Crystal, Symmetry, System, Method, Remark, Result
anatase titanium(IV) oxide, -, Si dopant on a Ti site, DD-RSH-CAM, this charge state isn't settled, "closest silicon–oxygen distance, charge state +4 1.62 Å; off-center displacement of Si (charge state +4) 0.59 Å; closest silicon–oxygen distance, charge state +3 1.63 Å; off-center displacement of Si (charge state +3) 0.57 Å; closest silicon–oxygen distance, charge state +2 1.64 Å; off-center displacement of Si (charge state +2) 0.45 Å"
Dy2O3 (dysprosium sesquioxide), Ia-3, "Si dopant on a Dy site, on the 24d site with 6 O neighbours at a mean 2.28 Å", DD-RSH-CAM, this charge state isn't settled, "closest silicon–oxygen distance, charge state +1 1.66 Å; off-center displacement of Si (charge state +1) 0.35 Å; closest silicon–oxygen distance, charge state 0 1.64 Å; off-center displacement of Si (charge state 0) 0.37 Å; closest silicon–oxygen distance, charge state -2 1.68 Å; off-center displacement of Si (charge state -2) 1.06 Å"
rhombohedral YOF, R-3m, Si on O's site, DD-RSH-CAM, this charge state isn't settled, "closest silicon–oxygen distance, charge state +6 1.60 Å; off-center displacement of Si (charge state +6) 2.41 Å; closest silicon–oxygen distance, charge state +5 1.61 Å; off-center displacement of Si (charge state +5) 2.36 Å; closest silicon–oxygen distance, charge state +2 1.75 Å; off-center displacement of Si (charge state +2) 1.73 Å"
alpha-SnO, P4/nmm, interstitial Si, HSE06 hybrid DFT, -, "closest silicon–oxygen distance, charge state +1 1.73 Å; closest silicon–oxygen distance, charge state 0 1.68 Å"